First-principles data

Within r2SCAN meta-GGA, Nb3IrRb2O12 (R-3m) is found to have an Ir magnetic moment of 0.74 μB.

ZnSc2VO6 (P1) was studied in r²SCAN+U, where its V magnetic moment equals 0.75 μB.

Within r2SCAN meta-GGA, RhNi3V (Cm) is found to have a V magnetic moment of -0.07 μB and a Rh magnetic moment of 0.26 μB.

EuClF (P4/nmm) was studied in r2SCAN meta-GGA, where its Eu magnetic moment equals 6.82 μB.

Within r²SCAN+rVV10, Cr2Cs3Se4 (C2/c) is found to have a Cr magnetic moment of 3.21 μB.

RhCd6O8 (Fm-3m) was studied in r2SCAN meta-GGA, where its Rh magnetic moment equals 0.53 μB.

BaVP2O8 (P-1) was studied in r²SCAN+U, where its V magnetic moment equals 0.81 μB.

Within r2SCAN meta-GGA, Yb2AmNbO6 (Pc) is found to have an Am magnetic moment of 5.90 μB and a Nb magnetic moment of 0.11 μB.

NpInFeO6 (P42nm) was studied in r²SCAN+U, where its Fe magnetic moment equals 4.01 μB and its Np magnetic moment equals 1.17 μB.

Ni2U3P4 (C2/m) was studied in r2SCAN meta-GGA, where its Ni magnetic moment equals -0.17 μB.

Ta2CaF11 (Ibam) was studied in r2SCAN meta-GGA, where its Ta magnetic moment equals 0.20 μB.

AmLiRbO3 (Cmcm) was studied in r2SCAN meta-GGA, where its Am magnetic moment equals 4.75 μB.

Pu6UO12 (R-3) was studied in r2SCAN meta-GGA, where its U magnetic moment equals 1.05 μB and its Pu magnetic moment equals 4.19 μB.

Rh2NiFe5 (I4/mmm) was studied in r2SCAN meta-GGA, where its Ni magnetic moment equals 0.97 μB and its Rh magnetic moment equals 1.00 μB.

RbCe2Br8 (P-1) was studied in r²SCAN+U, where its Ce magnetic moment equals 0.58 μB.

Within r²SCAN+U, Rb3Ag2FeF9 (P-3m1) is found to have an Ag magnetic moment of -0.28 μB and a Fe magnetic moment of 4.04 μB.